First-principles data

According to DFT-r2SCAN, Fe4Ga4SiGe (C2/m) (remark: not the ground state) has a V/N of 14 Å³ per atom. According to DFT-PBEsol, CaMn2Bi2 (I4/mmm) (at 0.5 GPa) has a V/N of 24 Å³ per atom.